First-principles data

SevenNet-l3i5 (machine-learned potential) predicts that the NiPtGeSi(0 1 0) surface (P2_1/m) (slab thickness = 3.5 Å) has an E_surf of 0.84 J m⁻².
GGA-PBE gives the B1 indium(III) nitride(0 0 1) surface (slab thickness = 18.6 Å) (remark: doubtful: it includes the strain energy of another functional's geometry) an E_surf of 0.68 J m⁻².
MACE-MPA-0 (machine-learned potential) gives the Pt2SrBaSb6(1 1 0) surface (Amm2) (slab thickness = 10.6 Å) an E_surf of 0.24 J m⁻².
GGA-PBE predicts that the NbTaAsP(1 0 0) surface (Imm2) (slab thickness = 5.0 Å) (remark: doubtful: it includes the strain energy of another functional's geometry) has an E_surf of 2.43 J m⁻².
r²SCAN gives the MoW2Si4Ge2(0 0 1) surface (C2) (slab thickness = 6.7 Å) (remark: doubtful: it includes the strain energy of another functional's geometry) an E_surf of 1.77 J m⁻².
LDA predicts that the (001) surface of rock-salt ScN (Fm-3m) (11.3 Å film) has an E_surf of 1.50 J m⁻².
LDA gives the SnGaTe2(1 1 0) surface (P4/mmm) (slab thickness = 15.2 Å) (remark: doubtful: it includes the strain energy of another functional's geometry) an E_surf of 0.31 J m⁻².
GGA-PBEsol predicts that the AlGa3P3As(11-20) surface (R3m) (slab thickness = 7.8 Å) has an E_surf of 0.83 J m⁻².
LDA predicts that the magnesium metavanadate(0 1 0) surface (C2/m) (slab thickness = 6.9 Å) (remark: doubtful: it includes the strain energy of another functional's geometry) has an E_surf of 0.66 J m⁻².
BLYP predicts that the Rh2LiAs(1 1 0) surface (Fm-3m) (slab thickness = 10.3 Å) has an E_surf of 0.62 J m⁻².
GGA-PBE gives the ZnCdSSe(11-20) surface (P3m1) (slab thickness = 4.1 Å) an E_surf of 0.17 J m⁻².
GGA-PBEsol gives the ordered Hf0.5Ti0.5Ge(0 1 0) surface (Amm2) (slab thickness = 3.8 Å) an E_surf of 1.89 J m⁻².
GGA-PBE gives the HfPdO3(11-20) surface (R-3) (slab thickness = 5.5 Å) (remark: doubtful: the cells may differ in a second way, such as a distortion that only some of them made, so their differences needn't come from the stated change) an E_surf of 0.16 J m⁻².
GGA-PBEsol predicts that the (100) surface of Mg3H2Cl4 (I4/mmm) (7.3 Å film) has an E_surf of 0.14 J m⁻².
RPBE gives the (11-20) surface of InBP2 (R3m) (3.7 Å film) (remark: doubtful: it includes the strain energy of another functional's geometry) an E_surf of -0.04 J m⁻².
GGA-PBEsol predicts that the SnPb4Se4Te(11-20) surface (R3m) (slab thickness = 4.3 Å) has an E_surf of 0.27 J m⁻².